Calculated properties

Ti6NO (P-31c) by SevenNet-l3i5 (machine-learned potential) -> wavenumber of the lowest-lying optical phonon at the Brillouin zone centre (negative if imaginary) 100.5 cm-1
MoNbTiZn (P4mm, tetragonal) by DFT (PBEsol) -> wavenumber of the lowest-lying optical phonon at the Brillouin zone centre (negative if imaginary) 144.6 cm-1